Computed values

amorphous HfOF₂, reaction Hf(PMe3)2* + 4 F* → Hf vacancy + HfF4(PMe3)2(g) at a top Hf atom (originally bonded to 6 F), cell area 1.39 nm² / RPBE//r2SCAN+rVV10 (remark: not checked against measurements; a state may be metastable; one site of one small amorphous model) / desorption energy of the etching product: -0.27 eV
CoF₂(110), reaction CoCl* + F* → Co vacancy + CoFCl(g) at a top Co atom (originally bonded to 5 F), cell area 1.25 nm² / RPBE//r2SCAN+rVV10 (remark: not checked against measurements; its electronic state is in doubt) / desorption energy of the etching product: 1.75 eV
SrF₂(111), reaction Sr(PEt3)* + 2 F* → Sr vacancy + SrF2(PEt3)(g) at a top Sr atom (originally bonded to 7 F), cell area 1.29 nm² / HSE06-D3(BJ)//r2SCAN+rVV10 (remark: not checked against measurements) / desorption energy of the etching product: 6.73 eV
HfF₄(1̄11), reaction HfCl4* → Hf vacancy + HfCl4(g) at a top Hf atom (originally bonded to 6 F), cell area 1.78 nm² / rev-vdW-DF2//r2SCAN+rVV10 (remark: not checked against measurements; a state may be metastable) / desorption energy of the etching product: 1.43 eV
CuCl2(001), reaction Cu(CH3COO)* + Cl* → Cu vacancy + CuCl(CH3COO)(g) at a top Cu atom (originally bonded to 4 Cl), 1.67 nm² cell / r2SCAN+rVV10 (remark: not checked against measurements; a lower magnetic state may exist) / desorption energy of the etching product: 3.01 eV
BaF₂(111), reaction Ba(NH3)* + 2 F* → Ba vacancy + BaF2(NH3)(g) at a top Ba atom (originally bonded to 7 F), cell area 1.48 nm² / ωB97M-V//r2SCAN+rVV10 (remark: not checked against measurements) / desorption energy of the etching product: 5.95 eV
amorphous ZrF4, reaction ZrH2* + 2 F* → Zr vacancy + ZrH2F2(g) at a top Zr atom (originally bonded to 6 F), 1.39 nm² cell / rev-vdW-DF2//r2SCAN+rVV10 (remark: not checked against measurements; one site of one small amorphous model) / desorption energy of the etching product: 2.90 eV
α-AlF3(11-20), reaction Al(TMEDA)* + 3 F* → Al vacancy + AlF3(TMEDA)(g) (TMEDA = tetramethylethylenediamine) at a top Al atom (originally bonded to 5 F), 1.39 nm² cell / rev-vdW-DF2//r2SCAN+rVV10 (remark: not checked against measurements) / desorption energy of the etching product: 4.21 eV
SnF₄(001), reaction Sn(C2H5)* + 3 F* → Sn vacancy + SnF3(C2H5)(g) at a top Sn atom (originally bonded to 6 F), cell area 1.65 nm² / rev-vdW-DF2//r2SCAN+rVV10 (remark: not checked against measurements) / desorption energy of the etching product: 3.59 eV
Ni(111) (one adatom), reaction Ni(CO)3* → Ni(CO)3(g) at the added Ni atom (originally bonded to 3 Ni), cell area 1.30 nm² / r2SCAN+rVV10 (remark: not checked against measurements; a ligand lies nearer to the terrace than to the adatom; a state may be metastable) / desorption energy of the etching product: 3.23 eV
W(110) (one adatom), reaction W(CO)5* → W(CO)5(g) at the added W atom (originally bonded to 4 W), cell area 1.77 nm² / RPBE//r2SCAN+rVV10 (remark: not checked against measurements; a state may be metastable) / desorption energy of the etching product: 3.44 eV
fluorinated In₂O₃(111) surface of the bixbyite phase at a F coverage of 3.4 nm⁻², reaction In(NH2)3* → In vacancy + In(NH2)3(g) at a top In atom (originally bonded to 3 O and 3 F), cell area 1.78 nm² / r2SCAN+rVV10 (remark: not checked against measurements) / desorption energy of the etching product: 5.91 eV
GaF3(01-12) at its fivefold site, reaction Ga(C2H5)2* + F* → Ga vacancy + GaF(C2H5)2(g) at a top Ga atom (originally bonded to 5 F), 2.01 nm² cell / ωB97M-V//r2SCAN+rVV10 (remark: not checked against measurements; a state may be metastable) / desorption energy of the etching product: 2.66 eV
ZrO₂(1̄11) (monoclinic, fluorinated surface, 18.0 F/nm²), reaction Zr(CH3COO)4* → Zr vacancy + Zr(CH3COO)4(g) at a top Zr atom (originally bonded to 6 F; already out on the surface, 6.4 Å from its lattice site), after surface restructuring, in a cell of 1.33 nm² / rev-vdW-DF2//r2SCAN+rVV10 (remark: not checked against measurements; includes a rearrangement of the surface; the surface has many rebuilt forms, and lower ones may exist; the surface is metastable, as it has a lower form) / desorption energy of the etching product: 3.61 eV
ScF₃(100) (5-fold-coordinated site), reaction Sc(PEt3)* + 3 F* → Sc vacancy + ScF3(PEt3)(g) at a top Sc atom (originally bonded to 5 F), cell area 1.62 nm² / HSE06-D3(BJ)//r2SCAN+rVV10 (remark: not checked against measurements; includes a rearrangement of the surface; the vacancy's form may be peculiar to r2SCAN+rVV10) / desorption energy of the etching product: 6.23 eV
bare α-Al2O3(0001), reaction AlCl3(en)* + 3 H* (on O) → Al vacancy holding 3 H + AlCl3(en)(g) (en = ethylenediamine) at a top Al atom (originally bonded to 3 O), 1.37 nm² cell / rev-vdW-DF2//r2SCAN+rVV10 (remark: not checked against measurements; a state may be metastable) / desorption energy of the etching product: 3.30 eV
MgO(100) at zero adsorbate coverage, reaction MgCl2(N2H4)* + 2 H* (on O) → Mg vacancy holding 2 H + MgCl2(N2H4)(g) at a top Mg atom (originally bonded to 5 O), cell area 1.41 nm² / r2SCAN+rVV10 (remark: not checked against measurements; a state may be metastable) / desorption energy of the etching product: 3.20 eV
NiF₂(110), reaction Ni(py)2* + 2 F* → Ni vacancy + NiF2(py)2(g) (py = pyridine) at a top Ni atom (originally bonded to 5 F), cell area 1.20 nm² / HSE06-D3(BJ)//r2SCAN+rVV10 (remark: not checked against measurements; a state may be metastable; a structure isn't fully relaxed; another spin state is close in energy) / desorption energy of the etching product: 4.85 eV
InF₃(011̄2), reaction In(PEt3)2* + 3 F* → In vacancy + InF3(PEt3)2(g) at a top In atom (originally bonded to 6 F), cell area 1.17 nm² / rev-vdW-DF2//r2SCAN+rVV10 (remark: not checked against measurements; a state may be metastable; crowded by its periodic images) / desorption energy of the etching product: 3.43 eV
MgF₂(110), reaction Mg(THF)* + 2 F* → Mg vacancy + MgF2(THF)(g) at a top Mg atom (originally bonded to 5 F), cell area 1.58 nm² / ωB97M-V//r2SCAN+rVV10 (remark: not checked against measurements) / desorption energy of the etching product: 6.09 eV
clean anatase TiO₂(101), reaction Ti(CH3COO)4* + 4 H* (on O) → Ti vacancy holding 4 H + Ti(CH3COO)4(g) at a top Ti atom (originally bonded to 5 O), cell area 1.55 nm² / ωB97M-V//r2SCAN+rVV10 (remark: not checked against measurements; a state may be metastable; the last uptake includes an O atom's return to its site) / desorption energy of the etching product: 3.95 eV
MnCl₂(101̄4), reaction Mn(NMe2)2* → Mn vacancy + Mn(NMe2)2(g) at a top Mn atom (originally bonded to 5 Cl), cell area 1.58 nm² / HSE06-D3(BJ)//r2SCAN+rVV10 (remark: not checked against measurements) / desorption energy of the etching product: 3.57 eV
CuBr(110), reaction Cu(TMEDA)* + Br* → Cu vacancy + CuBr(TMEDA)(g) (TMEDA = tetramethylethylenediamine) at a top Cu atom (originally bonded to 3 Br), 1.78 nm² cell / RPBE//r2SCAN+rVV10 (remark: not checked against measurements; the whole slab distorted, so it may not be the real surface) / desorption energy of the etching product: -0.02 eV
clean β-Ga₂O₃(010), reaction GaCl3(THF)* + 3 H* (on O) → Ga vacancy holding 3 H + GaCl3(THF)(g) at a top Ga atom (originally bonded to 3 O), cell area 1.37 nm² / RPBE//r2SCAN+rVV10 (remark: not checked against measurements; a state may be metastable; the surface is metastable, as it has a lower form) / desorption energy of the etching product: 0.76 eV